Computed values

Within DFT (r2SCAN), Na2CuP (Cmcm) is found to have a volumetric mass density of 3.01 g/cm3, a formation energy with respect to competing phases of -37 meV/atom and a cohesive energy per atom of 2.83 eV atom⁻¹.
Within DFT (PBEsol), Sc$_2$TiIr$_5$B$_2$ (P4/mbm) is found to have a volumetric mass density of 13.88 g/cm3 and an electronic density of states at the Fermi level N(E$_F$) of 0.24 per eV per atom.
Within DFT (r2SCAN), Sr15MnGe16O48 (Cm) is found to have a volumetric mass density of 6.24 g/cm3, a formation energy with respect to competing phases of 102 meV/atom and a cohesive energy per atom of 5.24 eV atom⁻¹.
Within DFT (r2SCAN), HfNb$_3$C$_4$ (C2/m) is found to have a volumetric mass density of 9.10 g/cm3, a formation energy with respect to competing phases of 3 meV/atom, a cohesive energy per atom of 7.77 eV atom⁻¹ and an electronic density of states at the Fermi level N(E$_F$) of 0.34 per eV per atom.
Within DFT (r2SCAN), MgAl$_2$SiN$_4$ (Pc) is found to have a volumetric mass density of 3.21 g/cm3, a formation energy with respect to competing phases of 27 meV/atom and a cohesive energy per atom of 5.56 eV atom⁻¹.
Ho$_8$NiCu$_8$Pb$_7$ (Cm) (ISPIN = 1) was studied in DFT (r2SCAN), where its volumetric mass density equals 10.77 g/cm3 and its electronic density of states at the Fermi level N(E$_F$) equals 0.374 per eV per atom.
Within r2SCAN+rVV10, Zn$_3$Al$_2$Se$_6$ (C2) is found to have a volumetric mass density of 4.70 g/cm3, a formation energy with respect to competing phases of 13 meV/atom and a cohesive energy per atom of 3.52 eV atom⁻¹.
LiLaW2O8 (P-1) was studied in DFT (r2SCAN), where its volumetric mass density equals 6.65 g/cm3, its formation energy with respect to competing phases equals -10 meV/atom and its cohesive energy per atom equals 6.41 eV atom⁻¹.
Within DFT (PBEsol), Hf6C (P-31m) is found to have a volumetric mass density of 13.14 g/cm3, a formation energy with respect to competing phases of 65 meV/atom and an electronic density of states at the Fermi level N(E$_F$) of 0.62 per eV per atom.
LaNd2Ir (Pnma) was studied in r2SCAN+rVV10, where its volumetric mass density equals 8.58 g/cm3, its formation energy with respect to competing phases equals -1 meV/atom and its electronic density of states at the Fermi level N(E$_F$) equals 0.97 per eV per atom.
Cu$_2$ZnSiTe$_2$S$_2$ (Fmm2) was studied in r2SCAN+rVV10, where its volumetric mass density equals 5.15 g/cm3, its formation energy with respect to competing phases equals 79 meV/atom and its cohesive energy per atom equals 3.60 eV atom⁻¹.
Within DFT (r2SCAN), Cu2GaBSe4 (I-4) is found to have a volumetric mass density of 5.64 g/cm3, a formation energy with respect to competing phases of 37 meV/atom and a cohesive energy per atom of 3.73 eV atom⁻¹.
HfCoGe$_2$ (P4/nmm) was studied in DFT (r2SCAN), where its volumetric mass density equals 10.07 g/cm3, its formation energy with respect to competing phases equals 38 meV/atom, its cohesive energy per atom equals 5.15 eV atom⁻¹ and its electronic density of states at the Fermi level N(E$_F$) equals 0.40 per eV per atom.
La$_2$Si$_5$ (Cmmm) was studied in r2SCAN+rVV10, where its volumetric mass density equals 4.55 g/cm3, its formation energy with respect to competing phases equals 217 meV/atom, its cohesive energy per atom equals 5.06 eV atom⁻¹ and its electronic density of states at the Fermi level N(E$_F$) equals 0.36 per eV per atom.
Y$_4$C$_5$ (Pbam) was studied in DFT (r2SCAN), where its volumetric mass density equals 4.77 g/cm3, its formation energy with respect to competing phases equals 0 meV/atom, its cohesive energy per atom equals 6.53 eV atom⁻¹ and its electronic density of states at the Fermi level N(E$_F$) equals 0.35 per eV per atom.
benitoite-type BaTiGe$_3$O$_9$ was studied in DFT (r2SCAN), where its volumetric mass density equals 4.42 g/cm3, its formation energy with respect to competing phases equals 19 meV/atom and its cohesive energy per atom equals 5.54 eV atom⁻¹.
BaCaNi (P2$_1$/m) was studied in r2SCAN+rVV10, where its volumetric mass density equals 3.79 g/cm3, its formation energy with respect to competing phases equals 67 meV/atom, its cohesive energy per atom equals 3.11 eV atom⁻¹ and its electronic density of states at the Fermi level N(E$_F$) equals 0.57 per eV per atom.
LaAgOS (lanthanum silver oxysulfide) (P4/nmm) was studied in DFT (r2SCAN), where its volumetric mass density equals 6.50 g/cm3, its formation energy with respect to competing phases equals -16 meV/atom and its cohesive energy per atom equals 5.37 eV atom⁻¹. In the lab, it shows a density of 6.3 g/cm³ (directly measured, not from X-ray cell, measured density).
Within DFT (r2SCAN), PbZrO$_3$ (PZO) (I4/m) is found to have a volumetric mass density of 6.64 g/cm3, a formation energy with respect to competing phases of 91 meV/atom and a cohesive energy per atom of 6.06 eV atom⁻¹. When PbZrO3 (Pbam) is measured, the density is 8.3 g/cm³.
Hf4ZrN4 (C2/m) was studied in DFT (r2SCAN), where its volumetric mass density equals 12.26 g/cm3, its formation energy with respect to competing phases equals 66 meV/atom, its cohesive energy per atom equals 7.29 eV atom⁻¹ and its electronic density of states at the Fermi level N(E$_F$) equals 0.42 per eV per atom.
Within DFT (r2SCAN), Sr$_2$Zn$_3$ (Cmcm) is found to have a volumetric mass density of 4.45 g/cm3, a formation energy with respect to competing phases of 2 meV/atom, a cohesive energy per atom of 1.83 eV atom⁻¹ and an electronic density of states at the Fermi level N(E$_F$) of 0.81 per eV per atom.
Zr3BiTe (P21/m) was studied in DFT (r2SCAN), where its volumetric mass density equals 8.11 g/cm3, its formation energy with respect to competing phases equals 16 meV/atom, its cohesive energy per atom equals 4.98 eV atom⁻¹ and its electronic density of states at the Fermi level N(E$_F$) equals 0.58 per eV per atom.
Within DFT (r2SCAN), Na$_3$Ca$_3$AlP$_4$ (P6$_3$mc) is found to have a volumetric mass density of 2.21 g/cm3, a formation energy with respect to competing phases of -36 meV/atom and a cohesive energy per atom of 3.45 eV atom⁻¹. Measurements on Na3Ca3AlP4 (phase not stated) find a density of 2.21 g/cm³ (200 K, hexagonal, X-ray density).
BiCd2AlO6 (P21/c) was studied in r2SCAN+rVV10, where its volumetric mass density equals 8.10 g/cm3, its formation energy with respect to competing phases equals 27 meV/atom and its cohesive energy per atom equals 4.31 eV atom⁻¹.